Computed values

Q: What does DFT-r2SCAN give for La6Ag3N2 [I4/mmm, No. 139]?
A: The ω_p is 2.58 eV, the rms band velocity at the Fermi level is 2.77 ×10⁵ m/s, the electrical resistivity times electron MFP is 23.0 ×10⁻¹⁶ Ω m², the smallest intraband plasma frequency is 0.99 eV, the maximum Drude plasma frequency is 3.09 eV and the ρλ product along the best axis is 16.3 ×10⁻¹⁶ Ω m².

Task: estimate the DFT-r2SCAN result for SrRhPdGe2 [P4/nmm, No. 129].
Answer: ω_p 4.44 eV, rms band velocity at the Fermi level 6.42 ×10⁵ m/s, electrical resistivity times electron MFP 16.7 ×10⁻¹⁶ Ω m², smallest intraband plasma frequency 3.22 eV, maximum Drude plasma frequency 4.94 eV and ρλ product along the best axis 13.2 ×10⁻¹⁶ Ω m²

Task: estimate the DFT-r2SCAN result for Li2PdPb2 [Fddd, No. 70].
Answer: ω_p 5.14 eV, rms band velocity at the Fermi level 7.71 ×10⁵ m/s, electrical resistivity times electron MFP 14.8 ×10⁻¹⁶ Ω m², smallest intraband plasma frequency 4.63 eV, maximum Drude plasma frequency 5.38 eV and ρλ product along the best axis 13.5 ×10⁻¹⁶ Ω m²

Task: estimate the DFT-r2SCAN result for YPtSn2 [P4/nmm, No. 129].
Answer: ω_p 4.78 eV, rms band velocity at the Fermi level 8.58 ×10⁵ m/s, electrical resistivity times electron MFP 19.5 ×10⁻¹⁶ Ω m², smallest intraband plasma frequency 1.02 eV, maximum Drude plasma frequency 5.81 eV and ρλ product along the best axis 13.2 ×10⁻¹⁶ Ω m²

Q: What does DFT-r2SCAN give for Dy2Rh3Si5 [Ibam, No. 72]?
A: The ω_p is 2.72 eV, the rms band velocity at the Fermi level is 3.60 ×10⁵ m/s, the electrical resistivity times electron MFP is 25.9 ×10⁻¹⁶ Ω m², the smallest intraband plasma frequency is 2.38 eV, the maximum Drude plasma frequency is 3.00 eV and the ρλ product along the best axis is 21.6 ×10⁻¹⁶ Ω m².

Task: estimate the DFT-r2SCAN result for beta-LiSn.
Answer: ω_p 4.81 eV, rms band velocity at the Fermi level 9.03 ×10⁵ m/s, electrical resistivity times electron MFP 20.1 ×10⁻¹⁶ Ω m², smallest intraband plasma frequency 4.78 eV, maximum Drude plasma frequency 4.83 eV and ρλ product along the best axis 19.9 ×10⁻¹⁶ Ω m²

Task: estimate the DFT-r2SCAN result for K2IrTa3O12 [R-3m, No. 166].
Answer: ω_p 0.83 eV, rms band velocity at the Fermi level 1.22 ×10⁵ m/s, electrical resistivity times electron MFP 90.2 ×10⁻¹⁶ Ω m², smallest intraband plasma frequency 0.64 eV, maximum Drude plasma frequency 1.11 eV and ρλ product along the best axis 51.2 ×10⁻¹⁶ Ω m²

Task: estimate the DFT-r2SCAN result for Ba2Mg2Zn [C2/c].
Answer: ω_p 1.99 eV, rms band velocity at the Fermi level 2.61 ×10⁵ m/s, electrical resistivity times electron MFP 35.6 ×10⁻¹⁶ Ω m², smallest intraband plasma frequency 1.64 eV, maximum Drude plasma frequency 2.52 eV and ρλ product along the best axis 23.7 ×10⁻¹⁶ Ω m²

Task: estimate the DFT-r2SCAN result for MgIr5Ga4 [P4/mmm, No. 123].
Answer: ω_p 4.98 eV, rms band velocity at the Fermi level 9.46 ×10⁵ m/s, electrical resistivity times electron MFP 20.2 ×10⁻¹⁶ Ω m², smallest intraband plasma frequency 4.55 eV, maximum Drude plasma frequency 5.18 eV and ρλ product along the best axis 18.4 ×10⁻¹⁶ Ω m²

Task: estimate the DFT-r2SCAN result for Sr2Ni4InSn3 [P-4m2, No. 115].
Answer: ω_p 4.22 eV, rms band velocity at the Fermi level 4.73 ×10⁵ m/s, electrical resistivity times electron MFP 13.5 ×10⁻¹⁶ Ω m², smallest intraband plasma frequency 3.38 eV, maximum Drude plasma frequency 4.59 eV and ρλ product along the best axis 11.1 ×10⁻¹⁶ Ω m²

Task: estimate the DFT-r2SCAN result for Zr4TiCu [P4/mmm, No. 123].
Answer: ω_p 2.95 eV, rms band velocity at the Fermi level 2.68 ×10⁵ m/s, electrical resistivity times electron MFP 16.6 ×10⁻¹⁶ Ω m², smallest intraband plasma frequency 2.87 eV, maximum Drude plasma frequency 3.09 eV and ρλ product along the best axis 16.2 ×10⁻¹⁶ Ω m²

Q: What does DFT-r2SCAN give for LiLa2Pt4Si3 [P-4m2, No. 115]?
A: The ω_p is 3.88 eV, the rms band velocity at the Fermi level is 4.84 ×10⁵ m/s, the electrical resistivity times electron MFP is 17.0 ×10⁻¹⁶ Ω m², the smallest intraband plasma frequency is 2.38 eV, the maximum Drude plasma frequency is 4.44 eV and the ρλ product along the best axis is 13.1 ×10⁻¹⁶ Ω m².

Q: What does r2SCAN+rVV10 give for La7PS5 [Cmcm, No. 63]?
A: The ω_p is 2.44 eV, the rms band velocity at the Fermi level is 3.51 ×10⁵ m/s, the electrical resistivity times electron MFP is 31.2 ×10⁻¹⁶ Ω m², the smallest intraband plasma frequency is 1.84 eV, the maximum Drude plasma frequency is 2.95 eV and the ρλ product along the best axis is 24.0 ×10⁻¹⁶ Ω m².

Q: What does DFT-r2SCAN give for La2AgZn2 [C2/m, No. 12]?
A: The ω_p is 2.43 eV, the rms band velocity at the Fermi level is 2.92 ×10⁵ m/s, the electrical resistivity times electron MFP is 26.0 ×10⁻¹⁶ Ω m², the smallest intraband plasma frequency is 2.29 eV, the maximum Drude plasma frequency is 2.54 eV and the ρλ product along the best axis is 24.1 ×10⁻¹⁶ Ω m².

Task: estimate the r2SCAN+rVV10 result for SrCaN [P21/m].
Answer: ω_p 2.66 eV, rms band velocity at the Fermi level 5.08 ×10⁵ m/s, electrical resistivity times electron MFP 35.3 ×10⁻¹⁶ Ω m², smallest intraband plasma frequency 0.92 eV, maximum Drude plasma frequency 3.22 eV and ρλ product along the best axis 23.8 ×10⁻¹⁶ Ω m²

Q: What does DFT-r2SCAN give for Au2InGa [P2_1/m, No. 11]?
A: The ω_p is 6.82 eV, the rms band velocity at the Fermi level is 11.2 ×10⁵ m/s, the electrical resistivity times electron MFP is 12.4 ×10⁻¹⁶ Ω m², the smallest intraband plasma frequency is 6.00 eV, the maximum Drude plasma frequency is 7.62 eV and the ρλ product along the best axis is 10.4 ×10⁻¹⁶ Ω m².